Simulation summary

formula  case  method  remark  length of the V–O bond [angstrom]  shortest V–Cl bond [angstrom]  d$_{max}$(V–Cl) [angstrom]  shortest V–O bond length to the surface [angstrom]  distance from V to the farthest surface O atom bonded to it [angstrom]  vertical position with respect to the top non-H surface atom prior to adsorption [angstrom]
α-cristobalite SiO$_{2}$(101) with 4.9 Q³ silanols/nm²  V atom (in Cl2HOV; bonded to O and 2 Cl, and to 2 O of the surface) of the adsorbed product of the step O-VCl3* + H2O + H2O → O-VCl2(OH)* + HCl + H2O (earlier: VCl4 binds at O-H and loses Cl as HCl), adsorbed at a surface density of 0.61 × 10¹⁴ per cm²  r²SCAN+rVV10  the product may have lower forms  1.82  2.20  2.22  1.73  2.25  1.0